Calculated properties

At the MACE-MPA-0 (machine-learned potential) level, MgTaCo2 (P4/mmm) (remark: without LO-TO splitting) shows a highest phonon wavenumber at q = 0 (without LO–TO splitting) of 302 cm^-1. At the SevenNet-0 (machine-learned potential) level, Pb4S2SeTe (P4mm, no. 99) (remark: without LO-TO splitting) shows a highest phonon wavenumber at q = 0 (without LO–TO splitting) of 194 cm^-1. At the rVV10 level, PtZrSe3Te (P3m1, no. 156) (using the HfZrSe3Te cell parameters) (remark: without LO-TO splitting) shows a highest phonon wavenumber at q = 0 (without LO–TO splitting) of 235 cm^-1. At the DFT-PBEsol level, MoFe8 (I4/mmm) (on the lattice of MoCr8) (remark: doubtful; without LO-TO splitting) shows a highest phonon wavenumber at q = 0 (without LO–TO splitting) of 308 cm^-1. According to HSEsol, MgPt (P4/mmm, no. 123) (remark: without LO-TO splitting) has a highest phonon wavenumber at q = 0 (without LO–TO splitting) of 278 cm^-1. According to DFT-PBEsol, BaMgTe2 (Cmcm) (remark: without LO-TO splitting) has a highest phonon wavenumber at q = 0 (without LO–TO splitting) of 282 cm^-1. At the DFT-PBEsol level, HfCdGa2 (P4/mmm) (remark: without LO-TO splitting) shows a highest phonon wavenumber at q = 0 (without LO–TO splitting) of 196 cm^-1. According to DFT-r2SCAN, Co2SiGe2 (P-3m1, no. 164) (using the Co2GaGe2 cell parameters) (remark: without LO-TO splitting) has a highest phonon wavenumber at q = 0 (without LO–TO splitting) of 304 cm^-1.